Computed values

Within GGA-PBEsol, Ba₂HfPbO₆ (I4/m) is found to have a compression modulus of 143 GPa.

CaMg₂Sb₂ (P3̄m1) (same cell size and shape as CaMg₂Bi₂) was studied in GGA-PBE, where its compression modulus equals 31 GPa.

Within GGA-PBE, InGaPAs (R3m) (same cell size and shape as InGaPSb) is found to have a compression modulus of 33 GPa.

Within GFN1-xTB (tight binding), SnMo₃S₈ (P6̄m2) (remark: doubtful: it relaxed to a cell whose proportions differ from the given one's by over 8%) is found to have a compression modulus of 63 GPa.

Within PET-OMat-S (machine-learned potential), WCr7 (P2/m) is found to have a compression modulus of 211 GPa.

Within PET-OMat-S (machine-learned potential), γ-Si3N4 (Fd-3m) is found to have a compression modulus of 302 GPa. In experiments on it, the bulk modulus is 300 GPa (cubic spinel, isentropic, Birch-Murnaghan fit to shock data, zero-pressure density assumed, shock Hugoniot measurement).

Al₄NP₃ (R3m) was studied in GFN1-xTB (tight binding), where its compression modulus equals 73 GPa.

Within PET-MAD-S 1.6 (machine-learned potential), zinc-blende boron phosphide is found to have a compression modulus of 169 GPa. Experimentally, it has a bulk modulus of 174 GPa (diamond-like).